Compound & Symmetry & Case & Theory & Remark & Formation energy [eV] \\
\hline
BaVAsO$_6$ & P312, no. 149 & neutral interstitial lithium atom (Li$_{i}$), 27 atoms per supercell, pure elements as reference & LDA & doubtful: it includes the strain energy of another functional's geometry & -2.55 \\